Compound  Space group  Functional  Result
Ba₂Zn₁₅Ga₂  R-3m  r2SCAN  small-sphere absorption in water over the 400–700 nm range 8.1 μm²/μm³; small-sphere absorption in water over the 700–1350 nm range 2.6 μm²/μm³
Hf₂NiPdCu₂In₂  P-4m2  r2SCAN  formation energy from the elements -0.41 eV per atom
YNi₅Al₇  Imm2  r2SCAN  mean atoms-in-molecules (AIM) charge on Y 1.57 e; mean atoms-in-molecules (AIM) charge on Ni -1.88 e; mean atoms-in-molecules (AIM) charge on Al 1.12 e
AgNb4P2S20  C2/c  r2SCAN+rVV10  orbital-resolved DOS at EF for Ag 4d (eV⁻¹ per Ag atom) 0.003; orbital-resolved DOS at EF for Nb 4d (eV⁻¹ per Nb atom) 0.54; orbital-resolved DOS at EF for P 3p (eV⁻¹ per P atom) 0.003; orbital-resolved DOS at EF for S 3p (eV⁻¹ per S atom) 0.047
TlCuHfSe₃  Cmcm  r2SCAN  6s orbital population per Tl atom (occupied states) 1.9; occupied Tl 6s band centre relative to the VBM -5.21 eV; 6p orbital population per Tl atom (occupied states) 0.9; 3d orbital population per Cu atom (occupied states) 9.7; occupied Cu 3d band centre relative to the VBM -2.51 eV; 5d orbital population per Hf atom (occupied states) 2.7
TlCaTiBr₆  C2/c  r2SCAN+U+rVV10 shifted to the HSE06 gap  refractive index at 589 nm for light polarized at 36° to a 1.99; principal refractive index at 589 nm (axis inclined 36° to c) 2.01; refractive index nb at 589 nm 2.02
C₁₆H₁₈N₂O₃S  P-1  r2SCAN+rVV10  2p orbital population per C atom (occupied states) 2.7; occupied C 2p band centre relative to the VBM -4.97 eV; 1s orbital population per H atom (occupied states) 0.7; occupied H 1s band centre relative to the VBM -5.21 eV; 2p orbital population per O atom (occupied states) 4.5; occupied O 2p band centre relative to the VBM -4.02 eV
SrCo₂(AsO₄)₂  P-1  r2SCAN+U  C11 164 GPa; C12 60.1 GPa; C13 64.0 GPa; C22 73.5 GPa; C23 53.9 GPa; C33 125 GPa
Tl₂ZnCl₂F₂  C2/m  r2SCAN+rVV10  intralayer electron effective mass 0.41 mₑ; density of states effective mass for electrons 0.70 mₑ; conduction band effective density of states Nc at 300 K 1.5e+19 per cm³; energy separation between the two lowest conduction bands 0.49 eV; effective mass of holes 1.4 mₑ; hole eff. mass (in-plane) 1.3 mₑ
PdPtBi₄  P2₁/c  r2SCAN+rVV10  6p orbital population per Bi atom (occupied states) 3.1; centroid of the occupied Bi 6p PDOS (EF = 0) -2.91 eV
Zn₅Al₄  I4/mmm  r2SCAN  interband imaginary permittivity ε″ at 0.5 eV 62; interband imaginary permittivity ε″ at 0.75 eV 26; interband imaginary permittivity ε″ at 1 eV 12; interband imaginary permittivity ε″ at 1.25 eV 7.6; interband imaginary permittivity ε″ at 1.5 eV 6.3; interband imaginary permittivity ε″ at 2 eV 23
ScNiIr  Imma  r2SCAN  atomic volume 14.9 Å^3/atom
FeO(O₂)(SO₄)  P-1  r2SCAN+rVV10  C44 6.6 GPa; C55 7.1 GPa; C66 22.7 GPa; C14 0.4 GPa; C15 -2.0 GPa; C16 1.7 GPa
BaTe₄Cl₆  P-1  r2SCAN+rVV10  EFG tensor eigenvalue Vzz for Ba -12.7 ×10²¹ V/m²; electric field gradient asymmetry η at the barium nucleus 0.87; Ba quadrupolar coupling constant CQ (absolute value) 72.7 MHz; maximum barium nuclear quadrupole resonance (NQR) frequency 40.7 MHz
Co₅Sn₇  I4mm  r2SCAN  Fermi-level density of states 0.41 per eV per atom
BaCu₂F₆  C2/m  r2SCAN+U  mean Bader basin volume V_Bader of Ba 26.2 Å3; mean Bader basin volume V_Bader of Cu 9.1 Å3; mean Bader basin volume V_Bader of F 15.6 Å3